First-principles data

When orthorhombic Mn2Ca3O7 [Cmc2_1, #36] is calculated with r2SCAN+U, the largest sphere-integrated spin magnetisation is 2.52 μB, the mean spin splitting ⟨ΔEs⟩ of the filled bands (topmost 1 eV) is 0.015 eV, the avg. spin splitting (CBM to CBM + 1 eV) is 0.005 eV and the relative energy of the lowest-lying non-altermagnetic spin structure (lowest altermagnet taken as zero) is -0.1 meV per magnetic atom.
We ran r2SCAN meta-GGA on KCd2IO6 [R3] and found that its formation energy per atom is -1.0 eV per atom.
We ran r2SCAN meta-GGA on Ga2Sc5Te [I4/mcm, #140] and found that its number of electrons per f.u. not assigned to any atom is 0.24.
When Cu4Si [I4/m] is calculated with r2SCAN meta-GGA, the B0 is 166 GPa.